With HSEsol, we obtain for Sc2BaSe4O12 (space group P-1) a calculated direct band gap of 5.651 eV. Experiment gives MoSe2 (P63/mmc) at ambient pressure a smallest direct gap of 1.57 eV (300 K, A exciton transition energy, exciton binding not added). With LDA, we obtain for MoSe2 (space group P-6m2) (at 1.5 GPa) a calculated direct band gap of 1.599 eV.